Computed values

| crystal | space group | system | method | remark | surface formation energy [J/m^2] |
|---|---|---|---|---|---|
| NbCo2Al(110) surface | P4/mmm, no. 123 | slab thickness = 5.9 Å | PBEsol | doubtful: it includes the strain energy of another functional's geometry | 2.66 |
| MoP2(010) surface | Cmc2_1, no. 36 | slab thickness = 16.7 Å | r²SCAN | - | 1.38 |
| CaCd2As2(11-20) surface | P-3m1, no. 164 | slab thickness = 4.5 Å | PW91 | doubtful: it includes the strain energy of another functional's geometry | 0.55 |
| GaAlNAs(11-20) surface | P3m1, no. 156 | slab thickness = 5.3 Å | PBEsol | - | 0.46 |
| FePdSi2(001) surface | P2_1, no. 4 | slab thickness = 14.0 Å | MACE-MPA-0 (machine-learned potential) | - | 1.47 |
| Pb5SeTe4 | I4/mmm | (110) surface, 6.4 Å film | PBEsol | - | 0.16 |
| w-AlN(11-20) surface | - | slab thickness = 6.3 Å | PBE | - | 2.20 |
| In2Te2S | Cm | (010) surface, 8.5 Å film | MACE-MPA-0 (machine-learned potential) | - | 0.15 |
| CsCl-type ScRu(110) surface | - | slab thickness = 9.0 Å | PBEsol | - | 2.07 |
| GdC2(110) surface | I4/mmm, no. 139 | slab thickness = 10.4 Å | PBEsol | not the ground state | 0.75 |
| LaCoSi(100) surface | P4/nmm, no. 129 | slab thickness = 8.0 Å | PBEsol | - | 1.29 |
| TaWN2(11-20) surface | P3m1, no. 156 | slab thickness = 4.5 Å | PBEsol | doubtful: the cells may differ in a second way, such as a distortion that only some of them made, so their differences needn't come from the stated change | 1.59 |